Computed values

Task: estimate the transition-state theory on RPBE with r²SCAN+rVV10's prefactor result for V/Rh(100) (single adatom) (remark: the same calculation in r2SCAN+rVV10 missed its lab check on barriers; the prefactor is assumed, and may be tenfold off).
Answer: rate constant k_ex(25 °C) per path for exchange with a surface atom 1.1 s⁻¹, rate constant k_ex(100 °C) per path for exchange with a surface atom 390 s⁻¹, rate constant k_ex(250 °C) per path for exchange with a surface atom 300000 s⁻¹ and rate constant k_ex(400 °C) per path for exchange with a surface atom 1.2e+07 s⁻¹

Task: estimate the transition-state theory on r²SCAN+rVV10 result for a lone Ti atom adsorbed on Au(111) with both in-plane lattice constants expanded by 3% (remark: not checked against measurements; the adatom is metastable, as it's lower once it enters or rearranges the surface; functionals disagree on its spin; the prefactor is assumed, and may be tenfold off).
Answer: rate constant k_ex(25 °C) per path for exchange with a surface atom 1.5e+11 s⁻¹